Calculated properties

r2SCAN on r2SCAN+rVV10 geometries predicts that a surface Al atom (bonded to 6 Al, and to Mo of the adsorbate; 0.4 Å above the adsorbate-free surface's top heavy atom) beside reacted MoO2Cl2 (split into ClMo (on Al), 2 × O (on Al) and Cl (on Al)) on clean (111) surface of aluminum (adsorption density 0.91 nm⁻²) (remark: other products may be lower) has a Bader charge on Al in the ground state of 0.68 e and a q_Bader(Al) with the core hole (hole charge included) of -0.70 e. r2SCAN gives a scandium-on-aluminum substitution in AlN (in the q = 0 charge state) a Bader charge of one Al atom 4.9 Å from the defect center of 2.40 e. r2SCAN on r2SCAN+rVV10 geometries predicts that a surface Al atom (bonded to 5 O, and to O of the adsorbate; 1.9 Å below the adsorbate-free surface's top heavy atom) beside intact adsorbed benzaldehyde on OH-terminated amorphous Al2O3 (7.2 OH nm⁻²) (adsorption density 0.90 nm⁻²) (remark: one small patch, and a learned potential made the glass; the surface is metastable, as it has a lower form) has a Bader charge on Al in the ground state of 2.52 e and a q_Bader(Al) with the core hole (hole charge included) of 2.97 e. r2SCAN on r2SCAN+rVV10 geometries gives a surface Al atom (bonded to 6 Ni and 3 Al, and to O of the adsorbate; 0.1 Å above the adsorbate-free surface's top heavy atom) beside reacted W(CO)6 (split into C5O5W (on Al and Ni) and CO (on Ni)) on NiAl(110) (clean surface) (adsorption density 1.08 nm⁻²) (remark: other products may be lower) a Bader charge on Al in the ground state of 1.82 e and a q_Bader(Al) with the core hole (hole charge included) of 0.43 e.